First-principles data

1. NbWC$_{2}$ [Pmm2]: optB86b-vdW average DOS within approximately ±0.2 eV of the Fermi level 0.640 states/eV per atom, average electron speed at the Fermi level 3.587 10⁵ m/s
2. NiCuSb2 [P-3m1], -2% biaxial strain in the (11-20) plane: SCAN+rVV10 average DOS within approximately ±0.2 eV of the Fermi level 0.347 states/eV per atom, average electron speed at the Fermi level 7.866 10⁵ m/s, energy difference ΔE with respect to the unstrained lattice 10.24 meV per atom, ⟨σ$_{∥}$⟩ (tension positive) -4.172 GPa
3. AlB2-type ZrB$_{2}$, [0001]–[1$\bar{1}$00] shear strain: +4.5%: optPBE-vdW average DOS within approximately ±0.2 eV of the Fermi level 0.109 states/eV per atom, polarization-averaged intraband plasma energy 4.335 eV, mean ρ$_{0}$ × λ over crystal directions 23.31 10⁻¹⁶ Ω m², energy difference ΔE with respect to the unstrained lattice 15.85 meV per atom, τ 10.87 GPa
4. CoFe$_{2}$ [Cmmm]: WC average DOS within approximately ±0.2 eV of the Fermi level 0.400 states/eV per atom, spin polarization ratio near the Fermi energy -15.14 %, largest local spin magnetic moment μ$_{spin}$ 2.672 μ_B
5. Co$_{2}$LuB$_{2}$ [Fddd]: r2SCAN+rVV10 average DOS within approximately ±0.2 eV of the Fermi level 0.398 states/eV per atom
6. InSr$_{3}$O [Pm$\bar{3}$m], under biaxial strain of +2% in the (001) plane, other dimensions fixed: HSE03 average DOS within approximately ±0.2 eV of the Fermi level 0.728 states/eV per atom, energy difference ΔE with respect to the unstrained lattice 5.638 meV per atom, ⟨σ$_{∥}$⟩ (tension positive) 1.536 GPa
7. ordered Sn$_{0.375}$Si$_{0.125}$Ge$_{0.5}$ [Cm]: AM05 average DOS within approximately ±0.2 eV of the Fermi level 0.102 states/eV per atom
8. ordered Mg$_{0.875}$Zn$_{0.125}$ [Fm$\bar{3}$m]: r2SCAN+D3(BJ)+SOC (remark: doubtful: the k-mesh, or the interpolation on it, may be too coarse) average DOS within approximately ±0.2 eV of the Fermi level 0.426 states/eV per atom
9. BiFeLa$_{3}$ [R3m], biaxial ε$_{∥}$ = -2%, (0001) plane: LDA average DOS within approximately ±0.2 eV of the Fermi level 0.845 states/eV per atom, energy difference ΔE with respect to the unstrained lattice 8.923 meV per atom, ⟨σ$_{∥}$⟩ (tension positive) -2.630 GPa
10. AgSi [Immm]: PBEsol average DOS within approximately ±0.2 eV of the Fermi level 0.306 states/eV per atom, average electron speed at the Fermi level 7.081 10⁵ m/s
11. ordered Zr$_{0.5}$Ti$_{0.5}$Te$_{2}$ [P2/m]: vdW-DF3-opt1 (remark: doubtful) average DOS within approximately ±0.2 eV of the Fermi level 0.356 states/eV per atom
12. In$_{3}$Rh$_{2}$ [P$\bar{3}$m1], at a pressure of 4 GPa: r2SCAN average DOS within approximately ±0.2 eV of the Fermi level 0.596 states/eV per atom
13. Pt, under biaxial strain of +1% in the (110) plane, other dimensions fixed: WC average DOS within approximately ±0.2 eV of the Fermi level 1.837 states/eV per atom, average electron speed at the Fermi level 4.220 10⁵ m/s, polarization-averaged intraband plasma energy 8.619 eV, mean ρ$_{0}$ × λ over crystal directions 3.515 10⁻¹⁶ Ω m², energy difference ΔE with respect to the unstrained lattice 5.939 meV per atom, ⟨σ$_{∥}$⟩ (tension positive) 5.795 GPa; vs experimental value: unstrained Pt (Fm-3m): plasma energy 5.1 eV
14. ordered In$_{0.5}$Ga$_{0.5}$ [P2$_{1}$/m]: BEEF-vdW average DOS within approximately ±0.2 eV of the Fermi level 0.467 states/eV per atom, average electron speed at the Fermi level 10.34 10⁵ m/s
15. YLa$_{2}$Mg [P4mm], under biaxial strain of +1.6% in the (001) plane, other dimensions fixed: WC average DOS within approximately ±0.2 eV of the Fermi level 1.395 states/eV per atom, average electron speed at the Fermi level 2.659 10⁵ m/s
16. CoRhFeSi [F$\bar{4}$3m]: SCAN+rVV10 average DOS within approximately ±0.2 eV of the Fermi level 0.656 states/eV per atom, average electron speed at the Fermi level 3.587 10⁵ m/s, spin polarization ratio near the Fermi energy -51.27 %, largest local spin magnetic moment μ$_{spin}$ 3.208 μ_B
17. ordered Hf$_{0.5}$Zr$_{0.5}$Ni$_{2}$B$_{2}$ [Cmmm], [001]–[010] shear strain: +3.6%: GAM average DOS within approximately ±0.2 eV of the Fermi level 0.535 states/eV per atom, energy difference ΔE with respect to the unstrained lattice 8.937 meV per atom, τ 8.037 GPa
18. VHfC [Pmn2$_{1}$]: HSE06 average DOS within approximately ±0.2 eV of the Fermi level 0.528 states/eV per atom
19. MoCr$_{3}$Nb$_{2}$ [R$\bar{3}$m], biaxial ε$_{∥}$ = +1%, (0001) plane: PBEsol average DOS within approximately ±0.2 eV of the Fermi level 1.243 states/eV per atom, energy difference ΔE with respect to the unstrained lattice 2.432 meV per atom, ⟨σ$_{∥}$⟩ (tension positive) 2.574 GPa
20. TiPt2Se3Te3 [P3m1], on the lattice of HfPt2Se3Te3: HSE12+SOC average DOS within approximately ±0.2 eV of the Fermi level 0.125 states/eV per atom
21. IrLuSi$_{3}$ [I4mm]: PBEsol+U average DOS within approximately ±0.2 eV of the Fermi level 0.265 states/eV per atom
22. TiZrHfSe$_{6}$ [P312], at a pressure of 1 GPa: rVV10 average DOS within approximately ±0.2 eV of the Fermi level 0.178 states/eV per atom
23. CuMoZr$_{2}$ [P4/mmm]: PBEsol average DOS within approximately ±0.2 eV of the Fermi level 0.873 states/eV per atom, average electron speed at the Fermi level 3.664 10⁵ m/s, Hill shear modulus 44.06 GPa, aggregate Young's modulus Y (VRH) 119.6 GPa, elastic stiffness c11 226.8 GPa, elastic stiffness c12 118.1 GPa
24. V8Au [I4/mmm]: LDA average DOS within approximately ±0.2 eV of the Fermi level 1.029 states/eV per atom